First-principles data

cubic SnP was studied in SG4 (remark: without LO-TO splitting), where its highest phonon wavenumber at q = 0 (without LO–TO splitting) equals 150 cm-1.

Within HSE12s, RhBiSe [P213] (at 10 GPa) is found to have a calculated E<sub>gap</sub> of 0.77 eV.

Within PET-MAD-S 1.6 (machine-learned potential), tetragonal cesium rubidium telluride CsRbTe [P4/nmm, no. 129] is found to have a V/N of 55.5 Å^3/atom.

Within r2SCAN+D3(BJ), SiTe2 [Ibam] (-0.75% biaxial strain in the (001) plane) is found to have a V/N of 34.2 Å^3/atom.